First-principles data

spinel magnesium scandium selenide, neutral Se vacancy defect (Vac_Se) by r2SCAN+rVV10 => energy to create a vacancy of the most electronegative constituent 4.14 eV, total magnetic moment change ΔM upon vacancy formation 0.00 Bohr magnetons